Simulation summary

compound & space group & case & observed & method & formation energy [eV/atom] \\
\hline
Ti2HfSc5N8 & P2/m, no. 10 & - & - & r2SCAN & -2.12 \\
CuPrBaS3 & Pnma, no. 62 & - & - & r2SCAN+rVV10 & -1.95 \\
CoReSi3 & Pbcn, no. 60 & - & - & r2SCAN & -0.32 \\
VFe2Se3 & P21/m, no. 11 & - & - & r2SCAN+rVV10 & -0.58 \\
RhTe2 & R-3m, no. 166 & - & - & r2SCAN & -0.39 \\
ReSi2 & P6222, no. 180 & spin-restricted & ReSi2 (tetragonal, I4/mmm): formation enthalpy -0.312 eV/atom (298 K, uncertainty 31.4 kJ/mol) & r2SCAN & -0.05 \\
GaTi2N & P63/mmc, no. 194 & - & - & PBEsol & -1.34 \\
Ag4Ni3O8 & C2/m & - & - & r2SCAN+U & -0.49 \\
LiCrTe2O6 & P3, no. 143 & - & - & r2SCANh & -1.61 \\
CuSi2P3 & Cc, no. 9 & - & - & HSE06 & -0.27 \\
Li2CuTaS4 & P-42m & - & - & r2SCAN & -1.13 \\
V7TaO & I-4m2, no. 119 & - & - & PBEsol & -0.49 \\